{"compound": "AcLaO₂Te", "space_group": "I4mm, tetragonal", "method": "r2SCAN+rVV10", "net moment [μB per atom]": 0.00}
{"compound": "In3SnO6", "space_group": "R3", "method": "r2SCAN", "net moment [μB per atom]": 0.00}
{"compound": "Ga₆ON₅", "space_group": "P3m1, trigonal", "method": "PBEsol", "net moment [μB per atom]": 0.00}
{"compound": "Cs2InAlO4", "space_group": "I-4", "method": "HSE06", "net moment [μB per atom]": 0.00}
{"compound": "Au₂RbCs", "space_group": "Fm-3m, cubic", "method": "r2SCAN", "net moment [μB per atom]": 0.00}
{"compound": "PdCuBe4", "space_group": "F-43m", "method": "r2SCAN", "net moment [μB per atom]": 0.00}
{"compound": "Fe2AlGe2", "space_group": "P3m1", "method": "r2SCAN+rVV10", "net moment [μB per atom]": 0.00}
{"compound": "CaGeSBr", "space_group": "P-3m1, trigonal", "method": "r2SCAN+rVV10", "net moment [μB per atom]": 0.00}
{"compound": "AuPdAgO₄", "space_group": "Pmc2₁, orthorhombic", "method": "r2SCAN", "net moment [μB per atom]": 0.00}
{"compound": "NaSnCl3", "space_group": "R3c", "method": "r2SCAN+rVV10", "net moment [μB per atom]": 0.00}
{"compound": "AuCu₉Ca₂", "space_group": "Immm, orthorhombic", "method": "r2SCAN", "net moment [μB per atom]": 0.00}
{"compound": "B3 MgTe", "method": "r2SCAN+rVV10", "net moment [μB per atom]": 0.00}